{"formula": "tetragonal Sr3ZnN2O", "sg": "#123", "xc": "TM", "formation energy [eV per atom]": -1.2}
{"formula": "hexagonal MoGaB4", "sg": "#191", "xc": "OFR2", "remark": "doubtful: it relaxed to a cell whose proportions differ from the given one's by over 8%", "formation energy [eV per atom]": 0.0}
{"formula": "cubic TaNiSi", "sg": "#216", "case": "pressurized to 10 GPa", "xc": "PBEsol", "volume [Å³ per atom]": 14}
{"formula": "cubic Ta2WTi", "sg": "#225", "xc": "r2SCAN", "remark": "without LO-TO splitting", "highest zone-center phonon frequency [cm⁻¹]": 222}